Computed values

r2SCAN meta-GGA run on KScS2(11-20) (space group R-3m), 3.8 Å film finished: ionization energy = 5.57 eV
r2SCAN meta-GGA run on LuSeO3F(010) (space group P2_1/m), 10.3 Å film finished: ionization energy = 6.99 eV
HSE06 hybrid DFT run on SnSi2Ge3(110) (space group C2/m), 7.9 Å film, hydrogen-capped finished: ionization energy = 4.85 eV
HISS run on Rb2AgVSe4(100) (space group Fddd), 7.4 Å film (remark: doubtful) finished: ionization energy = 4.94 eV
HSE12 run on KFeMo2O8(10-10) (space group P-3m1), 4.9 Å film (remark: doubtful: the run may have ended in a false, metastable or unconverged electronic or spin state) finished: ionization energy = 6.55 eV
rSCAN run on As2Se3, freestanding sheet finished: ionization energy = 5.28 eV
SOGGA run on CaInClBr2(110) (space group Cmcm), 12.2 Å film finished: ionization energy = 5.84 eV
HSE06 hybrid DFT run on Cu2CrS4, freestanding sheet finished: ionization energy = 5.91 eV
r²SCAN+D3(BJ) run on Ga2SeS (space group Cm), freestanding sheet, 1 layer (remark: doubtful) finished: ionization energy = 6.18 eV
MS0 run on HgZn2Se2Te(11-20) (space group P3m1), 4.2 Å film finished: ionization energy = 5.64 eV
HISS run on CeO2, (111) thin film, about 9 Å thick, with S for the outermost O finished: ionization energy = 8.77 eV
r2SCAN meta-GGA run on Ba2PI(11-20) (space group R-3m), 9.4 Å film finished: ionization energy = 3.10 eV
DFT (PBEsol) run on ZrO2, (110) thin film, about 7 Å thick, with W for the outermost Zr finished: ionization energy = 4.95 eV
HSE06 hybrid DFT run on PdCl2, neutral Pd-on-Cl antisite in a sheet, 36-atom cell (remark: doubtful) finished: ionization energy = 6.81 eV
r2SCAN meta-GGA run on Ba2CN2Br2(010) (space group C2/m), 9.2 Å film finished: ionization energy = 4.82 eV
HSE06 hybrid DFT run on GaAl2BN4(100) (space group I-4), 10.6 Å film (remark: doubtful: a missing or small moment may come from starting with too little spin, or none) finished: ionization energy = 6.19 eV
r²SCAN+D3(BJ) run on Ga5PAs4(100) (space group I-4m2), 7.9 Å film finished: ionization energy = 5.24 eV
HISS run on KGaPo2(101) (space group I4/mcm), 5.5 Å film finished: ionization energy = 4.85 eV
r²SCAN+D3(BJ) run on NbS3-I (space group P-1), freestanding sheet, 2 layers finished: ionization energy = 5.02 eV
r2SCAN meta-GGA run on SrCuSF(100) (space group P4/nmm), 17.5 Å film finished: ionization energy = 3.59 eV
DFT-LDA run on LiO(010) (space group Pnma), 9.8 Å film finished: ionization energy = 5.40 eV
r2SCAN meta-GGA run on Ac2S2Te(10-11) (space group P-3m1), 11.1 Å film finished: ionization energy = 2.92 eV
DFT (PBEsol) run on KMnSbI6(11-20) (space group P312), 15.1 Å film finished: ionization energy = 5.62 eV
DFT-LDA run on AgAlSe2(11-20) (space group R-3m), 5.6 Å film finished: ionization energy = 5.82 eV
HSE06+D3 run on LaH2I (space group P-3m1), sheet, 1 layer finished: ionization energy = 6.50 eV
HSE06 hybrid DFT run on InAl4P2As3(010) (space group Cm), 8.0 Å film finished: ionization energy = 5.94 eV
r2SCAN meta-GGA run on Sn2HfF8, freestanding sheet finished: ionization energy = 6.75 eV
DFT-LDA run on SnSSe (space group C2/c), freestanding sheet, 3 layers finished: ionization energy = 6.48 eV
vdW-DF-C09 run on Ca2MoN3(001) (space group P-1), 11.8 Å film finished: ionization energy = 4.14 eV
DFT (PBEsol) run on Th2S2SeH2, Te substituting for Se in a sheet, 1 in 4 finished: ionization energy = 7.07 eV
r2SCAN meta-GGA run on Mo5Se8Te2, freestanding sheet finished: ionization energy = 5.40 eV
HSEsol run on InSiTe3, sheet finished: ionization energy = 5.74 eV